DFT results

Co<sub>4</sub>FeNi(11-20) slab in P3m1, trigonal, 6.1 Å film; r2SCAN (remark: doubtful: the cells may differ in a second way, such as a distortion that only some of them made, so their differences needn't come from the stated change); average distance from each atom to its closest neighbor: 2.379 angstrom; z<sub>max</sub> − z<sub>min</sub> of the slab's atomic positions: 5.231 angstrom
AgAu<sub>2</sub>Pd<sub>9</sub> in P4/mmm, tetragonal, neutral vacant Au site, 24-atom cell; r2SCAN; electronic density of states near the Fermi level (within about 0.4 eV): 1.103 states/eV per atom
C<sub>2</sub>TaZr in R-3m, rhombohedral, Ti atom occupying a Zr lattice site, 1 in 8; HSE06; substitutional energy: 0.28 eV
AlGaK<sub>4</sub>Li<sub>2</sub>P<sub>4</sub> in I222, orthorhombic; PBEsol; average distance d<sub>avg</sub> from Ga to the 4 nearest atoms: 2.435 angstrom
Pd<sub>14</sub>ScZn in P4/mmm, tetragonal, neutral vacant Pd site (site 4 of 5), 32-atom cell; r2SCAN; electronic density of states near the Fermi level (within about 0.4 eV): 0.995 states/eV per atom
Hg<sub>2</sub>InRbTe<sub>4</sub> in I222, orthorhombic, neutral antisite Hg on the In sublattice, 32-atom cell; DD-r²SCANH (remark: doubtful); net spin magnetisation per cell: 1 Bohr magnetons
LaMg<sub>2</sub>Zn<sub>4</sub>(100) slab in I4/mmm, tetragonal, 10.4 Å film; r2SCAN; average distance from each atom to its closest neighbor: 2.716 angstrom; z<sub>max</sub> − z<sub>min</sub> of the slab's atomic positions: 9.484 angstrom; shortest interatomic distance: 2.529 angstrom
In<sub>2</sub>PdZr(001) slab in Cmcm, orthorhombic, 10.4 Å film; HSE06; calculated energy gap: 0.00 eV
Cu<sub>14</sub>GaIn in P4/mmm, tetragonal, neutral antisite In on the Cu sublattice (site 1 of 5), 32-atom cell; PBEsol; electronic density of states near the Fermi level (within about 0.4 eV): 0.297 states/eV per atom
Co<sub>2</sub>CuNi<sub>2</sub>(10-10) slab in P-3m1, trigonal, 4.3 Å film; r2SCAN; work function Φ: 4.30 eV
CaCo<sub>2</sub>GeSi in I4mm, tetragonal, neutral vacant Ge site, 25-atom cell; LDA; electronic density of states near the Fermi level (within about 0.4 eV): 0.676 states/eV per atom
HfO<sub>3</sub>Pb(110) slab in C2/m, monoclinic, 3.7 Å film; rev-vdW-DF2; EA: 2.28 eV
Al<sub>3</sub>Ca<sub>3</sub>Ge<sub>2</sub>Pd in P-62m, hexagonal; HSE06; E<sub>form</sub>: -0.68 eV atom⁻¹
CuAl2-type NiTa<sub>2</sub>(100) slab, 6.2 Å film; mBEEF; work function Φ: 3.58 eV
Cu<sub>2</sub>FePt in I-4m2, tetragonal; vdW-DF-C09; net spin moment: 0.84 Bohr magnetons per atom
N<sub>2</sub>Y<sub>3</sub>(11-20) slab in R-3m, rhombohedral, 5.2 Å film; HSE06; calculated energy gap: 0.00 eV